Task: estimate the r2SCAN result for Pb₂P₃O₁₀ [Cm].
Answer: current spin polarisation (positive for majority spin) 0.00 %, ωp,min over all directions 1.07 eV, ωp (maximum over directions) 1.88 eV, resistivity–mean free path product 44.1 10⁻¹⁶ Ω m², ρ0λ along the optimal transport axis 26.9 10⁻¹⁶ Ω m² and ρλ along the worst axis 74.6 10⁻¹⁶ Ω m²

Task: estimate the PBEsol result for Mn₃Ni₇Ge₂ [I4/mmm].
Answer: electron-phonon resistivity at room temperature along the direction of highest conductivity 20.32 μΩ cm, average transport spin polarization P (phonon scattering only) 76 %, unsigned mean current spin polarisation with phonon scattering alone 76 % and highest spin polarisation of the phonon-limited conductivity along any direction 79 %